1. orthorhombic ScIrGe (scandium iridium germanide) (space group Pnma), r²SCAN geometry, b < a < c setting: r2SCAN + SOC Fermi velocity averaged over the Fermi surface 2.82 ×10⁵ m/s
2. polarite (Pd2PbBi), r²SCAN geometry, b < a < c setting: r2SCAN + SOC Fermi velocity averaged over the Fermi surface 5.77 ×10⁵ m/s